Calculated properties

We ran rev-vdW-DF2 on the elementary step N2H4* + O* ⟶ NH2NH* + OH* on O-precovered Ru(0001) at 5.9 O per nm² (surface cell area 1.02 nm²) (remark: not checked against measurements) and found that its surface reaction energy ΔE, each adsorbate in its own cell is -0.24 eV. When a vacancy of O next to a vacancy of Si in alpha-quartz SiO2 [P3221] (charge 0, atom: O with 1 O at 1.49 Å and 1 Si at 1.70 Å, 1.3 Å from the defect) is calculated with PBEsol ΔSCF on r²SCAN geometries (remark: such values missed their lab check; the pair came apart as it relaxed; less sure, as charge may have moved towards the hole), the O 1s XPS chemical shift relative to the defect-free host is 0.92 eV. We ran r2SCAN on a Zn atom (bonded to 4 O; 3.76 Å from the defect) at interstitial H (charge -1; as a hydroxyl; nearest metals Zn at 2.3 Å, In at 2.4 Å, Zn at 2.4 Å, Zn at 2.5 Å and Zn at 2.8 Å) in amorphous InGaZnO4 (remark: such values missed their lab check; a learned potential made the glass; it may ionize in a larger cell; metals trap two of the electrons, and in HSE06 such forms are almost never as stable as charge +1; includes a lasting rearrangement of the glass; the sign means little, as η is near 1) and found that its ⁶⁷Zn quadrupolar coupling constant C_Q is 25.1 MHz and its asymmetry ηQ of the quadrupole coupling tensor is 0.99. When a Cl atom (bonded to Ti; one of 2 alike) of intact adsorbed TiCl4 on Mo(110) surface with a 1/2 ML (2×1) oxygen overlayer in threefold sites (at a coverage of 0.89/nm²) is calculated with r²SCAN+rVV10 (remark: partly dissociated, with a bond stretched by over 18%; at best metastable, as a reacted form is lower), the bond distance R(Cl–Ti) is 2.21 angstrom and the z coordinate relative to the highest non-hydrogen atom of the slab without adsorbate is 3.0 angstrom. When adsorption structure of COS on bare, non-hydroxylated m-HfO2(-111) (adsorbed as the whole molecule, 0.76 per square nanometre) is calculated with RPBE-D3//r²SCAN+rVV10 (remark: not checked against measurements), the adsorption energy, defined as E(adsorbate/surface) − E(surface) − E(free adsorbate) is -0.65 eV. When the reaction HfCp(NMe2)3 → C11H22HfN3* + H* (by C-H scission; HfCp(NMe2)3 = (cyclopentadienyl)tris(dimethylamido)hafnium) at a full inhibitor layer of thiophene (bound by thiophene → C4H4S*; 2.7 per nm²), less one molecule per cell, on clean tungsten (110) surface (1.48 nm² supercell) is calculated with rev-vdW-DF2//r²SCAN+rVV10 (remark: not checked against measurements), the ΔEr for forming the adsorbed products from the non-interacting reactants is -1.75 eV.